First-principles data

According to HSE06, of the electrons alone, at long wavelengths, N4 Ti1 Zr2 (Pnma, orthorhombic) has a double refraction of 0.205 and a refraction index of 3.088. According to r²SCAN, of the electrons alone, at long wavelengths, Pt3 Sb4 Zr3 (I-43d, cubic) has a double refraction of 0.000 and a refraction index of 5.135. At the r²SCANh, of the electrons alone, at long wavelengths level, C1 F2 Hf1 N2 (P4/mmm, tetragonal) shows a double refraction of 0.990 and a refraction index of 1.809. At the r²SCAN, of the electrons alone, at long wavelengths level, zinc-blende GaAs (F-43m) shows a double refraction of 0.000 and a refraction index of 3.412. In experiments on GaAs (F-43m), the refractive index is 3.6 (cubic -43m).